First-principles data

Crystal & Space group & Method & Result \\
\hline
monoclinic O6 Pb1 Ti2 & C2/m & GW (G₀W₀@r2SCAN) & calculated smallest valence-to-conduction band separation at the same k-point 2.42 eV; quasiparticle weight at the valence band maximum 0.72; Z_CBM 0.77; calculated band gap with SOC 2.26 eV; calculated minimum direct band gap with spin-orbit coupling 2.44 eV \\
monoclinic Al2 Li3 O6 Rh1 & C2/m & HSE & calculated smallest valence-to-conduction band separation at the same k-point 4.58 eV; calculated band gap with SOC 4.43 eV \\